When the reaction cyclo[C(CH2CH3)CH2CH2CHCHCH]* → cyclo[C(CH2CH3)CH2CHCHCHCH]* + H* on Mo(110) is calculated with r2SCAN+rVV10//rev-vdW-DF2 (remark: not checked against measurements), the ΔEr (each adsorbed species calculated separately) is -0.59 eV.
When the reaction acac* + HCOOH* → Hacac* + HCOO* on Ru(10-11) (Hacac: acetylacetone (enol), acac: acetylacetonate) is calculated with r2SCAN+rVV10//rev-vdW-DF2 (remark: not checked against measurements), the ΔEr (each adsorbed species calculated separately) is -0.06 eV.